## m-hafnium dioxide, sulfur-tin pair (S_O–Sn_Hf)
HSE results
remark: S_O–Sn_Hf(+8) has rearranged away from the named sites; the host may rearrange around S_O–Sn_Hf(+8); S_O–Sn_Hf(+8) may not be converged; a level of S_O–Sn_Hf may be missing
magnetic moment (q = +8): 0 μB

## α-quartz silicon dioxide, carbon-fluorine pair (C_O–F_i)
HSE results
remark: C_O–F_i can rearrange into a lower defect
magnetic moment (q = +1): 0 μB
magnetic moment (q = 0): 1 μB
magnetic moment (q = -1): 0 μB